DFT results

Within r²SCAN+U, triclinic Cu$_{2}$V$_{3}$W(PO$_{4}$)$_{6}$ in P1 is found to have an enthalpy of formation of -2.3 eV per atom.
rhombohedral Ti$_{2}$NbFe$_{9}$ in R$\bar{3}$m was studied in r2SCAN meta-GGA, where its enthalpy of formation equals 0.0 eV per atom.
rhombohedral RbNa$_{2}$NpCl$_{6}$ in R3 was studied in r²SCAN+U, where its enthalpy of formation equals -2.2 eV per atom.
orthorhombic Ba$_{4}$Ag$_{4}$Si$_{2}$Te$_{9}$ in Pbam was studied in r²SCAN+rVV10, where its enthalpy of formation equals -1.0 eV per atom.
Y3Ir3Al in Cmcm was studied in r2SCAN meta-GGA, where its enthalpy of formation equals -1.0 eV per atom.
Within r2SCAN meta-GGA, orthorhombic Sc$_{3}$Co$_{2}$In$_{3}$ in Immm is found to have an enthalpy of formation of -0.4 eV per atom.
monoclinic potassium hexaiodotechnetate(IV) in P2$_{1}$/c was studied in r²SCAN+rVV10, where its enthalpy of formation equals -0.9 eV per atom.
Within r2SCAN meta-GGA, orthorhombic Nb$_{5}$Rh$_{6}$Pd in Immm is found to have an enthalpy of formation of -0.4 eV per atom.